Calculated properties

Sn<sub>4</sub>SSe<sub>2</sub>Te in #12
functional: PET-OMAD-S (machine-learned potential)
shear modulus (Hill average): 23.48 GPa
Young's modulus (Hill average): 60.88 GPa
Poisson's ratio (Hill average): 0.297
longitudinal speed of sound in a polycrystal: 3.631 km/s
transverse speed of sound in a polycrystal: 1.953 km/s
elastic Debye temperature: 217.1 K

Mo<sub>2</sub>H in #141
functional: HSE06
energy of formation: 0.15 eV per atom